DFT results

Calculations on a Ga atom (bonded to 4 O; 3.93 Å from the defect) at interstitial H (charge +1; as a hydroxyl; nearest metals Zn at 2.3 Å, Zn at 2.4 Å, Ga at 2.5 Å, Ga at 2.8 Å and In at 3.2 Å) in amorphous InGaZnO4 (cooled at 270 K/ps) with HSE06 on r²SCAN geometries (remark: such values missed their lab check; a learned potential made the glass) yield a quadrupole coupling C_Q of ⁷¹Ga of -22.7 MHz.